rev-vdW-DF2 + harmonic transition-state theory run on inward diffusion of N at the stepped Rh(211) surface, 1.4 N atoms/nm², from its most stable site on the surface to that up to 2.15 Å deep (remark: this method missed its lab check) finished: log₁₀ k (T = 200 °C, k in s⁻¹) = -3.6, log₁₀ k (T = 300 °C, k in s⁻¹) = -0.7, log₁₀ k (T = 400 °C, k in s⁻¹) = 1.3
RPBE + harmonic transition-state theory on rescaled rev-vdW-DF2 geometries and vibrations run on O out-diffusion at the N-terminated ε-TaN(10-11) surface, 4.8 O/nm² adlayer (4/cell), weakest-bound atom, 2.15–4.3 Å deep → subsurface ≤ 2.15 Å deep, most stable site of each range, rest on the surface (remark: not checked against measurements; the saddle leads to a state with a displaced host atom) finished: log₁₀ k (T = 200 °C, k in s⁻¹) = -18.4, log₁₀ k (T = 300 °C, k in s⁻¹) = -12.9, log₁₀ k (T = 400 °C, k in s⁻¹) = -9.0
rev-vdW-DF2 + harmonic transition-state theory run on inward chlorine diffusion at NbSi2(10-12) (Si-terminated), 1.0 Cl/nm², most stable surface site → most stable subsurface site within the top 2.15 Å (remark: not checked against measurements; a host atom moved far off its site; a lower route may have been missed; rough, as the saddle is mainly a motion of other atoms) finished: log₁₀ k (T = 200 °C, k in s⁻¹) = -58.8, log₁₀ k (T = 300 °C, k in s⁻¹) = -46.4, log₁₀ k (T = 400 °C, k in s⁻¹) = -37.6
transition-state theory on r²SCAN+rVV10 run on SiOₓ glass (x = 1.75, simulated as Si40O70), reaction Si-O + HCl → Si-Cl + H-O of one molecule with one Si-O bond, at one 1.64 Å bond picked for a low product, with the attacked Si bonded to 3 O and 1 Si, and the leaving O to 2 Si at an angle of 139° to the bond (remark: not checked against measurements; the glass is a bond-switching model; may be several orders of magnitude too high; rough, as the saddle's unstable mode wasn't resolved; no tunnelling or back reaction) finished: log10 of the rate constant in s⁻¹ from the pre-reaction complex at 25 °C = 4.3, log10 of the rate in s⁻¹, normalized per bond, at the equilibrium gas loading for 1 bar and 25 °C = -14.8
RPBE + harmonic transition-state theory on rescaled rev-vdW-DF2 geometries and vibrations run on outward hopping of H at the Al termination of Al3Ta(110), H areal density 1.4 × 10¹⁴ cm⁻², depth 2.15–5 Å → 0–2.15 Å, lowest-energy subsurface site in each range, w/o tunneling (remark: not checked against measurements) finished: log₁₀ k (T = 200 °C, k in s⁻¹) = 9.3, log₁₀ k (T = 300 °C, k in s⁻¹) = 9.9, log₁₀ k (T = 400 °C, k in s⁻¹) = 10.4
BEEF-vdW + harmonic transition-state theory on rescaled rev-vdW-DF2 geometries and vibrations run on F in-diffusion at Co/Si-terminated CoSi2(110), 4.9 at./nm² of adsorbed F (4 per simulation cell), weakest-bound atom migrating from the shallower (≤ 2.15 Å) to the deeper (2.15–4.3 Å) subsurface region, most stable site in each, others as surface spectators (remark: not checked against measurements; metastable, as a structure with a displaced host atom lies over 1 eV lower) finished: log₁₀ k (T = 200 °C, k in s⁻¹) = 8.0, log₁₀ k (T = 300 °C, k in s⁻¹) = 8.9, log₁₀ k (T = 400 °C, k in s⁻¹) = 9.6
transition-state theory on r²SCAN+rVV10 run on amorphous phase of As2Se3, reaction As-Se + HF → As-F + H-Se of one molecule with one As-Se bond, for one 2.49 Å As–Se bond chosen for its low-energy transition state, attacked As coordinated by 3 Se, leaving Se by 2 As, As–Se–As angle 90° (remark: not checked against measurements; a learned potential made the glass; may be several orders of magnitude too high; no tunnelling or back reaction) finished: log10 of the rate constant in s⁻¹ from the pre-reaction complex at 25 °C = 0.4, log10 of the rate in s⁻¹, normalized per bond, at the equilibrium gas loading for 1 bar and 25 °C = -1.1
transition-state theory on r²SCAN+rVV10 run on porous organosilicate glass (SiCOH) with two methyl groups to three Si (modelled as Si27C18O45H54), reaction Si-CH3 + CH3OH → Si-OCH3 + CH4 of one molecule with one Si-CH3 bond, at one 1.83 Å bond picked as typical, with the attacked Si bonded to 3 O and 1 C, and the leaving C to 3 H and 1 Si at angles of 110°, 110° and 112° to the bond (remark: not checked against measurements; the glass is a bond-switching model; may be several orders of magnitude too high; no tunnelling or back reaction) finished: log10 of the rate constant in s⁻¹ from the pre-reaction complex at 25 °C = -21.9, log10 of the rate in s⁻¹, normalized per bond, at the equilibrium gas loading for 1 bar and 25 °C = -22.0
BEEF-vdW + harmonic transition-state theory on rescaled rev-vdW-DF2 geometries and vibrations run on F in-diffusion at Si-terminated tetragonal MoSi2(112), F coverage 9.7 nm⁻² (8 per cell), least strongly bound atom, lowest-energy adsorption site → lowest-energy subsurface site (depth ≤ 2.15 Å), others stay on the surface (remark: not checked against measurements; a whole plane shifted sideways, so it may depend on the slab's size; a lower route may have been missed; rough, as the saddle is mainly a motion of other atoms) finished: log₁₀ k (T = 200 °C, k in s⁻¹) = -51.1, log₁₀ k (T = 300 °C, k in s⁻¹) = -40.0, log₁₀ k (T = 400 °C, k in s⁻¹) = -32.1
transition-state theory on r²SCAN+rVV10 run on amorphous GeO2, reaction Ge-O + HBr → Ge-Br + H-O of one molecule with one Ge-O bond, at one 1.74 Å bond picked as typical, with the attacked Ge bonded to 4 O, and the leaving O to 2 Ge at an angle of 127° to the bond (remark: not checked against measurements; a learned potential made the glass; may be several orders of magnitude too high; rough, as the saddle's unstable mode wasn't resolved; the attacked bond doesn't fully break; a higher saddle may lie on the way; no tunnelling or back reaction) finished: log10 of the rate constant in s⁻¹ from the pre-reaction complex at 25 °C = -9.0, log10 of the rate in s⁻¹, normalized per bond, at the equilibrium gas loading for 1 bar and 25 °C = -9.1
transition-state theory on r²SCAN+rVV10 run on amorphous phase of Hf2Si2O5N2, reaction Si-N + H2 → Si-H + H-N of one molecule with one Si-N bond, at one 1.68 Å bond picked as typical, with the attacked Si bonded to 2 O and 2 N, and the leaving N to 2 Si and 1 Hf at angles of 126° and 134° to the bond (remark: not checked against measurements; a learned potential made the glass; the search is unsure in glasses with a metal; the attacked bond doesn't fully break; a higher saddle may lie on the way; no tunnelling or back reaction) finished: log10 of the rate constant in s⁻¹ from the pre-reaction complex at 400 °C = -1.4, log10 of the rate in s⁻¹, normalized per bond, at the equilibrium gas loading for 1 bar and 400 °C = -14.4, log10 of the rate constant in s⁻¹ from the pre-reaction complex at 900 °C = 4.1, log10 of the rate in s⁻¹, normalized per bond, at the equilibrium gas loading for 1 bar and 900 °C = -5.6
r²SCAN+rVV10 + harmonic transition-state theory on rescaled rev-vdW-DF2 geometries and vibrations run on outward hopping of H at the Al termination of NiAl(100), H_sub → H_ads without quantum tunneling, 1.5 atoms nm⁻², minimum-energy sites, subsurface site taken within the first 2.15 Å (remark: not checked against measurements) finished: log₁₀ k (T = 200 °C, k in s⁻¹) = 11.8, log₁₀ k (T = 300 °C, k in s⁻¹) = 12.0, log₁₀ k (T = 400 °C, k in s⁻¹) = 12.2